Compound; System; Functional; Remark; Segregation energy with respect to the interstitial solute in bulk Mo (negative if bound) [eV]
C at the Σ3 (112)[1-10] symmetric tilt grain boundary in bcc Mo; most stable interstitial site, one solute atom per 0.73 nm²; r2SCAN meta-GGA; this method missed its lab check; -1.34